First-principles data

r2SCAN gives SnCoFeTa (F-43m) a reflectance at 450 nm of 59 %, a reflectance at 550 nm of 55 %, a reflectance at 633 nm of 56 % and a reflectance at 650 nm of 56 %.